H diffusion into the Ru(10-10) surface, the most weakly bound atom of an adsorbed layer of 10.1 H atoms/nm² (7 per cell), with the others left on the surface, from its most stable site up to 2.15 Å deep to that 2.15 to 4.3 Å deep, no tunneling
functional: rev-vdW-DF2 + harmonic transition-state theory
remark: not checked against measurements; the saddle leads to a state with another adatom moved
decadic logarithm of the 200 °C rate coefficient in s⁻¹: 5.4
decadic logarithm of the 300 °C rate coefficient in s⁻¹: 6.7
decadic logarithm of the 400 °C rate coefficient in s⁻¹: 7.7

outward O diffusion step at the NiSi(010) surface terminated by Ni and Si, axes b < a < c, the most weakly bound atom of an adsorbed layer of 10.4 O atoms/nm² (6 per cell), with the others left on the surface, from its most stable site 2.15 to 4.3 Å deep to that up to 2.15 Å deep
functional: RPBE + harmonic transition-state theory on rescaled rev-vdW-DF2 geometries and vibrations
remark: not checked against measurements
decadic logarithm of the 200 °C rate coefficient in s⁻¹: 10.0
decadic logarithm of the 300 °C rate coefficient in s⁻¹: 10.6
decadic logarithm of the 400 °C rate coefficient in s⁻¹: 10.9

Si diffusion toward the bulk at the Al-terminated Al3Ti(110) surface, 1.4 Si atoms/nm², from its most stable site on the surface to that up to 2.15 Å deep
functional: BEEF-vdW + harmonic transition-state theory on rescaled rev-vdW-DF2 geometries and vibrations
remark: not checked against measurements; metastable, as a structure with a displaced host atom lies lower; a lower minimum on the outer side makes the barrier from there higher; the saddle leads to a state with a displaced host atom
decadic logarithm of the 200 °C rate coefficient in s⁻¹: -5.1
decadic logarithm of the 300 °C rate coefficient in s⁻¹: -2.0
decadic logarithm of the 400 °C rate coefficient in s⁻¹: 0.1

vitreous La2Hf2O7, reaction Hf-O + H2 → Hf-H + H-O of one molecule with one Hf-O bond, at one 2.15 Å bond picked for a low transition state and for a low product, with the attacked Hf bonded to 6 O, and the leaving O to 2 Hf and 2 La at angles of 90°, 123° and 126° to the bond
functional: transition-state theory on r2SCAN+rVV10
remark: not checked against measurements; a learned potential made the glass; other bonds change too; the search is unsure in glasses with a metal; no tunnelling or back reaction
log10 of the reaction rate constant k in s⁻¹ at 400 °C, starting from the molecular precursor state beside the bond: 12.4
log10 of the reaction rate constant k in s⁻¹ at 900 °C, starting from the molecular precursor state beside the bond: 12.6